- melt-quenched amorphous Sb9Se91: r²SCAN+rVV10 (remark: a learned potential made the glass) mean Z*_Sb 2.54 e, mean Z*_Se -0.25 e
- melt-quenched amorphous Ga10Ge30Se60 (at.%): r²SCAN+rVV10 (remark: a learned potential made the glass) mean Z*_Ga 2.47 e, mean Z*_Ge 2.35 e, mean Z*_Se -1.59 e
- amorphous Ti91Al9 oxide: r²SCAN+rVV10 (remark: a learned potential made the glass) mean Z*_Al 3.34 e, mean Z*_O -2.63 e, mean Z*_Ti 5.32 e
- melt-quenched amorphous (In2O3)0.562(ZnO)0.438: r²SCAN+rVV10 (remark: a learned potential made the glass) mean Z*_In 3.24 e, mean Z*_O -2.15 e, mean Z*_Zn 2.14 e
- melt-quenched amorphous 20.3PbO-5.2Bi2O3-4.9Al2O3-69.6SiO2 (mol%): r²SCAN+rVV10 (remark: a learned potential made the glass) mean Z*_Al 2.79 e, mean Z*_Bi 3.43 e, mean Z*_O -1.83 e, mean Z*_Pb 2.74 e, mean Z*_Si 3.29 e
- melt-quenched amorphous Ge10Sb21Te59Se10: r²SCAN+rVV10 (remark: a learned potential made the glass) mean Z*_Ge 2.39 e, mean Z*_Sb 3.75 e, mean Z*_Se -2.38 e, mean Z*_Te -1.33 e
- melt-quenched amorphous (SiO2)0.75(P2O5)0.188(Al2O3)0.063: r²SCAN+rVV10 (remark: a learned potential made the glass) mean Z*_Al 2.77 e, mean Z*_O -1.56 e, mean Z*_P 3.44 e, mean Z*_Si 3.31 e
- amorphous Pb50Te50 oxide: r²SCAN+rVV10 (remark: a learned potential made the glass) mean Z*_O -2.26 e, mean Z*_Pb 3.14 e, mean Z*_Te 3.61 e